First-principles data

Compound & Symmetry & Theory & Calculated band gap [eV] \\
\hline
RbPb2I4Br & C2/m & HSE & 2.70 \\
tetragonal IrPd$_2$Al$_2$Bi & #129 & r²SCAN & 0.00 \\